r2SCAN+rVV10 run on orthorhombic antipolar ZrO2 (space group No. 61, Pbca) containing silicon on 6.25% and tin on 6.25% of its cation sites, zero external stress, random alloy modelled by one Zr28Si2Sn2O64 SQS finished: cell volume per cation = 33.19 Å³
r2SCAN meta-GGA run on ordered In0.5Al0.5P (P-4m2, tetragonal), Cr substitutional on In (Cr_In) finished: shortest Cr–P bond length, q = +1 = 2.34 Å, Cr dopant offset from the lattice site at q = +1 = 0.01 Å, shortest Cr–P bond length, q = 0 = 2.38 Å, Cr dopant offset from the lattice site at q = 0 = 0.03 Å, shortest Cr–P bond length, q = -1 = 2.40 Å, Cr dopant offset from the lattice site at q = -1 = 0.01 Å
LAK on r2SCAN geometries run on non-crystalline In–Ga–Zn oxide with [In]:[Ga]:[Zn] = 4:1:1, O atom (bonded to 1 In, 1 Ga and 2 Zn; 2.76 Å from the defect) at an O vacancy holding one H (charge -1; as H on metal; the missing O was bonded to 2 In, 1 Ga and 1 Zn; nearest metals In at 1.7 Å, Ga at 1.8 Å, Zn at 2.3 Å, In at 2.5 Å and Zn at 3.8 Å) (remark: such values missed their lab check; a learned potential made the glass; metals trap two of the electrons, and in HSE06 such forms are almost never as stable as charge +1) finished: ¹⁷O quadrupolar coupling constant C_Q = 3.07 MHz
r2SCAN+rVV10 run on uncovered (0001) face of ruthenium, band of the umbrella of CH3 bonded to N (mixed with the antisymmetric deformation of CH3 bonded to N; 7 modes per cell) at the reacting site after the step Hf(NMe2)4 → Hf(NMe2)3* + NMe2*, cell area 1.0 nm² (remark: not checked against measurements; the product may have lower forms) finished: IR intensity per cell from the dynamic dipole normal to the surface = 1.0 km/mol
ωB97M-V//ωB97X-D3(BJ) run on gaseous HfCl4(NCMe), name: (acetonitrile)tetrachlorohafnium (remark: not checked against measurements) finished: vertical photodetachment energy of the anion in its rearranged form = 3.58 eV
RPBE//rev-vdW-DF2 run on reaction MoH2Cp2* → MoH2(cyclo[CCHCHCHCH])(Cp)* + H* on Mo(110) precovered with 11.4 O per nm², surface cell area 1.75 nm² (remark: the layer has a lower arrangement that the search missed; the barrier may be far too high, as the path may not begin at the reactant's lowest pose; it binds differently on the clean surface) finished: ETS(covered) − ETS(clean), both relative to the gas phase = 2.40 eV
r2SCAN-D4/SMD//B3LYP-D4 run on aqueous oxidation of the Ge-Ge bond of GeH3-GeH3 (a cluster model of germanium) by H2O2 with HF, 1 mol dm⁻³ preassociated etchant, 3 further water molecules treated explicitly, oxidation in one elementary step (remark: this method missed its lab check) finished: Gibbs free energy of association of the separated reactants into the reactant complex at 25 °C = 26.0 kJ mol⁻¹, Gibbs energy of the transition state relative to the separated reactants (2 Ge-O bonds form, Ge-Ge breaks, O-O breaks and H transfer, 25 °C) = 105.8 kJ mol⁻¹, free energy of the product complex with respect to the isolated reactants at 25 °C = -335.4 kJ mol⁻¹
PBEsol on r2SCAN geometries run on TaSi2 (P6222, hexagonal), La substitutional on Ta (La_Ta) (remark: not checked against measurements) finished: solution energy of La relative to bulk La and bulk Ta = 3.93 eV
r2SCAN+rVV10 run on I adsorbed on clean InP(110), coverage 8.2 nm⁻², 1.47 nm² surface cell (remark: a rebuilt layer, which a real surface needn't reach; this method missed its lab check on level shifts) finished: valence band edge of the top half of the slab, referenced to the vacuum level = -6.67 eV, conduction band minimum of the slab's upper half relative to vacuum = -5.51 eV
r2SCAN on HSE06 geometries run on wurtzite AlN (P63mc), B on Al's site next to a vacancy of Al, charge -1, spin 1, about C1 symmetry, nucleus: Al with 4 N at 1.87 to 1.93 Å, 4.72 Å from the atom with the most spin finished: ²⁷Al quadrupolar coupling constant = 6.13 MHz, integrated spin magnetization in the atom's Voronoi volume = -0.004 electrons
r2SCAN+rVV10 run on hydroxylated m-HfO2(-111) surface (OH coverage: 2.3 nm⁻² terminal, 2.3 nm⁻² bridging), band of the O-H stretch of hydrogen-bonded OH bonded to two Hf (the lower in wavenumber of 2 such; one mode per cell) at the reacting site after the step O-H* + SiCl4 → O-SiCl3* + HCl, cell area 1.3 nm² (remark: such values missed their lab check in r2SCAN+rVV10; the product may have lower forms; rough for a hydrogen-bonded group) finished: anharmonic wavenumber ν̃_anh (Morse approximation) = 2967 cm-1
DFT (PBEsol) run on Mn3 cluster on Rh(111), lowest-energy structure lying parallel to the surface finished: min. d(Mn–Mn), intracluster = 2.67 Å, closest contact with a surface Rh atom = 2.45 Å, net Bader charge of the cluster = 1.45 e, cluster net spin magnetic moment from Hirshfeld analysis = 4.2 μ_B, metal–support adhesion energy of the whole cluster, with the free cluster held in its adsorbed shape (positive if bound) = 9.85 eV
r2SCAN meta-GGA run on non-crystalline In–Ga–Zn oxide with [In]:[Ga]:[Zn] = 5:1:6, O atom (bonded to 2 In and 1 Zn at 1.91 to 2.12 Å), quenched sample no. 7, free of defects (remark: such values missed their lab check; a learned potential made the glass) finished: ¹⁷O quadrupolar coupling constant C_Q = 5.31 MHz, asymmetry ηQ of the quadrupole coupling tensor = 0.22
harmonic transition-state theory on r2SCAN+rVV10//rev-vdW-DF2 run on the reaction CH3CH* → CH2CH* + H* on Al-terminated Ni2Al3(10-11) (remark: the same calculation in rev-vdW-DF2 missed its lab check on barriers) finished: log10(k1/s⁻¹), forward step, T = 200 °C = 2.6, log10(k1/s⁻¹), forward step, T = 300 °C = 4.4, log10(k1/s⁻¹), forward step, T = 400 °C = 5.7, log10 of the reverse rate coefficient in s⁻¹ per surface site at 300 °C, for unit coverages of the reacting species = 3.7
HISS run on ZnTe (F-43m, cubic), Cl substitutional on Te (Cl_Te), μ_tot(q = 0) = 1 μB, μ_tot(q = -1) = 0 μB (remark: one charge is never the lowest (negative U); one vibration describes it poorly; such values missed their lab check) finished: Huang–Rhys factor S for relaxation in charge state 0 from the geometry of charge state -1 = 64, effective phonon energy at charge 0, 0/-1 configuration coordinate = 11 meV, effective phonon energy at charge -1, 0/-1 configuration coordinate = 21 meV, emission bandwidth at 0 K for hole capture by a center of charge -1 = 0.16 eV
HSE06 (partly with r2SCAN force constants) + T-matrix and Boltzmann transport run on diamond-cubic Ge (Fd-3m), Ir on Ge's site, neutral, 1 unpaired electron, 1e20 defects/cm³ (remark: the same calculation in r2SCAN missed its lab check; leaves out scattering by the defect's spin or reorientation; from a small supercell, whose images affect the defect strongly) finished: mode-averaged phonon scattering rate at 0.5 THz due solely to defect-induced mass disorder = 0.030 ns⁻¹, mode-averaged phonon scattering rate at 1 THz due solely to defect-induced mass disorder = 0.70 ns⁻¹, mode-averaged phonon scattering rate at 1.5 THz due solely to defect-induced mass disorder = 9.3 ns⁻¹, mode-averaged phonon scattering rate at 2 THz due solely to defect-induced mass disorder = 66 ns⁻¹, mode-averaged phonon scattering rate at 3 THz due solely to defect-induced mass disorder = 23 ns⁻¹, mode-averaged phonon scattering rate at 4 THz due solely to defect-induced mass disorder = 9.9 ns⁻¹